{"formula": "Pt2AuAl", "sg": "P4/mmm", "xc": "r²SCAN", "imaginary part of the interband dielectric function at 3 eV": 14, "imaginary part of the interband dielectric function at 5 eV": 7.4}
{"formula": "Ti3Ca2O8", "sg": "P63mc, No. 186", "xc": "r²SCAN", "calculated density [g/cm3]": 3.53}
{"formula": "Au4Mn", "sg": "C2/m, No. 12", "xc": "r²SCAN", "absolute local spin moment on Mn including SOC [μB]": 4.29, "net spin magnetic moment including spin–orbit interaction [μB per formula unit]": 4.43}
{"formula": "CaLaY2Ru", "sg": "P4/mmm", "xc": "r²SCAN", "number of electrons in occupied 5d states per La atom": 2.4, "mean energy of the filled lanthanum 5d states measured from the Fermi level [eV]": -1.63, "number of electrons in occupied 4f states per La atom": 0.2, "mean energy of the filled lanthanum 4f states measured from the Fermi level [eV]": -1.47, "number of electrons in occupied 4d states per Y atom": 1.9, "mean energy of the filled yttrium 4d states measured from the Fermi level [eV]": -1.58}
{"formula": "LaCmS3", "sg": "Pnma", "xc": "r²SCAN", "m_e* [mₑ]": 0.50}
{"formula": "AgPd8Ge2", "sg": "Immm, No. 71", "xc": "r²SCAN", "electronic density of states at the Fermi level N(E_F) [per eV per atom]": 0.39}
{"formula": "Li2NbVS4", "sg": "P-6m2", "xc": "r²SCAN shifted to the HSE06 gap", "computed absorption onset energy minus bandgap [eV]": 0.39, "optical absorption edge at 10 μm⁻¹ (direct transitions only) [eV]": 1.39, "absorption coefficient at 589 nm from direct transitions [per μm]": 17, "theoretical maximum power conversion efficiency of a 0.5 μm thick solar cell from direct absorption [%]": 11.7}
{"formula": "Au3Li4F12", "sg": "Im-3, No. 204", "xc": "r²SCAN", "volume per atom [Å^3/atom]": 12.0}
{"formula": "ThV2O9Se", "sg": "Pbcm, No. 57", "xc": "r²SCAN", "E_g (r2SCAN, no SOC) [eV]": 2.55}
{"formula": "FeIBr", "sg": "P-1, No. 2", "xc": "HSE06", "magnitude of the largest Fe magnetic moment within atomic spheres [μB]": 3.54}
{"formula": "Cu3Mn(SeO3)4", "sg": "P-1", "xc": "HSE06", "computed E_g^dir [eV]": 2.07}
{"formula": "LaNi3Au2", "sg": "P6/mmm", "xc": "r²SCAN", "Ni magnetic moment [μB]": 0.10}
{"formula": "Ga2Ni2La", "sg": "I4/mmm, No. 139", "xc": "r²SCAN", "shortest Ni–Ga bond length [Å]": 2.45, "NN Ni–Ni separation [Å]": 2.45, "shortest La–Ni bond length [Å]": 3.16}
{"formula": "PaBa2Cs3S6", "sg": "C2/m, No. 12", "xc": "r²SCAN+rVV10", "energy above the convex hull [meV/atom]": 0.0, "energy of cohesion [eV atom⁻¹]": 4.68, "calculated density [g/cm3]": 4.49, "E_form (SOC) [eV atom⁻¹]": -2.009}
{"formula": "Ga3NiSr3", "sg": "C2/m, No. 12", "xc": "r²SCAN", "shortest Ni–Ga bond length [Å]": 2.42, "NN Ga–Ga separation [Å]": 2.76, "shortest Sr–Ga bond length [Å]": 3.22}
{"formula": "AgPd6Zr", "sg": "P4/mmm, No. 123", "xc": "r²SCAN", "optical absorption per unit volume of a small spherical particle in water between 400 and 700 nm [μm²/μm³]": 11, "optical absorption per unit volume of a small spherical particle in water between 700 and 1350 nm [μm²/μm³]": 6.2}
{"formula": "Sn3Pd4LaBa2", "sg": "P-4m2, No. 115", "case": "Sn-119 Mossbauer data", "xc": "r²SCAN", "mean isomer shift δ with respect to CaSnO3 or SnO2 [mm/s]": 1.85}
{"formula": "BiCaTlI6", "sg": "P312, No. 149", "xc": "r²SCAN+rVV10", "basal-plane hole effective mass [mₑ]": 1.3, "hole effective mass along c [mₑ]": 3.0}
{"formula": "Ga2PdY2", "sg": "C2/m, No. 12", "xc": "r²SCAN", "real part of the dielectric function at 633 nm": -5.1, "imaginary part of the dielectric function at 633 nm": 12}
{"formula": "Sn2Pd3As", "sg": "Cmc21, No. 36", "xc": "r²SCAN", "number of electrons in occupied 4s states per As atom": 1.7, "mean energy of the filled arsenic 4s states measured from the Fermi level [eV]": -11.71, "number of electrons in occupied 4p states per As atom": 3.5, "mean energy of the filled arsenic 4p states measured from the Fermi level [eV]": -4.16}
{"formula": "Na2BaAl4Si4O16", "sg": "Iba2", "xc": "r²SCAN", "shortest Si–O bond length [Å]": 1.61, "shortest Al–O bond length [Å]": 1.73, "shortest Na–O bond length [Å]": 2.37, "shortest Ba–O bond length [Å]": 2.75}
{"formula": "inverse spinel magnesium orthostannate", "sg": "Imma, No. 74", "xc": "r²SCAN", "a-axis hole effective mass [mₑ]": 1.1, "hole effective mass along c [mₑ]": 46}
{"formula": "IrTlCs2Br6", "sg": "Fm-3m, No. 225", "xc": "r²SCAN+rVV10", "maximum bromine nuclear quadrupole resonance (NQR) frequency [MHz]": 156}
{"formula": "PaBi2K2S6", "sg": "C2/m, No. 12", "xc": "r²SCAN+rVV10", "Pa magnetic moment [μB]": 0.92}